DFT results

| Formula | Case | Functional | Remark | IAO partial charge on F in the ground state [e] |
|---|---|---|---|---|
| bilayer of a-Al2O3 on top of a-InGaZn4O7 | added F atom (bonded to 1 Al at 1.84 Å and 2 Zn at 2.07 to 2.21 Å; 0.3 Å into the amorphous Al2O3 from the interface) at an O vacancy with added F (charge +1; 0.3 Å into the amorphous Al2O3 from the interface) in a stack | HSE06 hybrid DFT | one small model of the interface | -0.63 |
| amorphous SiO2 with an orthorhombic Hf0.5Zr0.5O2(100) overlayer | added F atom (bonded to 1 Hf at 2.12 Å and 1 Zr at 2.13 Å with an angle of 123°; 0.7 Å into the orthorhombic Hf0.5Zr0.5O2 from the interface) at an O vacancy with added F (charge 0; spin moment 1 μB; 0.7 Å into the orthorhombic Hf0.5Zr0.5O2 from the interface) in a stack | HSE06 hybrid DFT | one small model of the interface; the alloy is an ordered stand-in | -0.50 |
| bilayer of a-SiO2 on top of a-InGaZnO4 | added F atom (bonded to 1 Si at 1.61 Å; 0.4 Å into the amorphous InGaZnO4 from the interface) at an O vacancy with added H and F (charge +2; 0.3 Å into the amorphous InGaZnO4 from the interface) in a stack | HSE06 hybrid DFT | one small model of the interface; includes a wider rearrangement of the stack | -0.51 |
| HfO2 on (001)-oriented Si | added F atom (bonded to 1 Si at 1.67 Å and 1 Hf at 2.66 Å with an angle of 119°; 0.5 Å into the amorphous HfO2 from the interface) at an O vacancy with added F (charge +1; 0.5 Å into the amorphous HfO2 from the interface) in a stack | HSE06 hybrid DFT | one small model of the interface | -0.53 |
| bilayer of a-Al2O3 on top of a-In3GaZn2O8 | added F atom (bonded to 1 Al at 1.73 Å; 0.3 Å into the amorphous Al2O3 from the interface) at an O vacancy with added H and F (charge +2; 1.5 Å into the amorphous Al2O3 from the interface) in a stack | HSE06 hybrid DFT | one small model of the interface; includes a wider rearrangement of the stack | -0.54 |